An O atom (bonded to 2 In, 1 Ga and 1 Zn; 3.50 Å from the defect) at an O vacancy (charge +2; the missing O was bonded to 2 Ga and 1 Zn; nearest metals Ga at 1.9 Å, Ga at 2.0 Å, Zn at 2.7 Å, Zn at 2.8 Å and Zn at 3.2 Å) in melt-quenched amorphous InGaZnO4 (quench rate 3 K/ps) was studied in HSE06 on r2SCAN geometries (remark: such values missed their lab check; a learned potential made the glass; the sign means little, as η is near 1), where its ¹⁷O NMR quadrupolar coupling parameter C_Q equals 2.41 MHz.
An O atom (bonded to 3 Zn; 3.35 Å from the defect) at an O vacancy holding one H (charge +1; as H on metal; the missing O was bonded to 1 In, 1 Ga and 2 Zn; nearest metals Ga at 1.8 Å, Zn at 2.0 Å, Zn at 2.4 Å, In at 2.6 Å and Zn at 3.5 Å) in amorphous In-Ga-Zn oxide (In:Ga:Zn = 2:1:3) was studied in HSE06 on r2SCAN geometries (remark: such values missed their lab check; a learned potential made the glass), where its ¹⁷O NMR quadrupolar coupling parameter C_Q equals -2.44 MHz.